compound, space group, theory, ΔEf(RPA) − ΔEf(DFT) [eV atom⁻¹]
Sc2CuS, No. 63, derived from VASP (r²SCAN) and from the RPA on formation and cohesion (on r²SCAN's orbitals), 0.046
Cs2Ni3S4, No. 69, derived from our DFT code (r²SCAN) and from the RPA on formation and cohesion (on r²SCAN's orbitals), 0.05
MgIn2GeN4, No. 121, derived from our DFT code (r²SCAN) and from the RPA on formation and cohesion (on r²SCAN's orbitals), 0.047
Ti6PtGa, No. 200, derived from VASP (r²SCAN) and from the RPA on formation and cohesion (on r²SCAN's orbitals), 0.052
W2C, No. 60, derived from our DFT code (r²SCAN) and from the RPA on formation and cohesion (on r²SCAN's orbitals), -0.022
Sr5Si2Bi, No. 140, derived from our DFT code (r²SCAN) and from the RPA on formation and cohesion (on r²SCAN's orbitals), 0.055
Sc5AlSe4, No. 87, derived from our DFT code (r²SCAN) and from the RPA on formation and cohesion (on r²SCAN's orbitals), 0.055
Ti3IrO, No. 63, derived from VASP (r²SCAN) and from the RPA on formation and cohesion (on r²SCAN's orbitals), 0.098
α-Al2O3, No. 167, derived from VASP (r²SCAN) and from the RPA on formation and cohesion (on r²SCAN's orbitals), -0.084
pyrite-type RuS2, No. 205, derived from our DFT code (r²SCAN) and from the RPA on formation and cohesion (on r²SCAN's orbitals), 0.043
LiCaAs, Pnma, derived from VASP (r²SCAN) and from the RPA on formation and cohesion (on r²SCAN's orbitals), 0.055
KLaTe2, R-3m, derived from our DFT code (r²SCAN) and from the RPA on formation and cohesion (on r²SCAN's orbitals), 0.117